Computed values

Compound & Case & Method & Remark & E_TS relative to the gas-phase reactant [eV] \\
\hline
O split-off from the MoO2(acac)2 adsorbate, leaving MoO(acac)2* and O*, on Mo(110) precoated with 4.6 H per square nanometre & 1.75 nm² cell, acac: acetylacetonate & r2SCAN+rVV10//rev-vdW-DF2 & the same calculation in rev-vdW-DF2 missed its lab check on clean surfaces' barriers & -6.36 \\
reaction Rh(MeCp)(chd)* → Rh(chd)* + (MeCp)* on Rh(211) precovered with 11.2 H per nm² & 1.78 nm² cell, chd: 1,3-cyclohexadiene & r2SCAN+rVV10//rev-vdW-DF2 & the same calculation in rev-vdW-DF2 missed its lab check on clean surfaces' barriers; the slab's lower magnetic state isn't used & -2.77 \\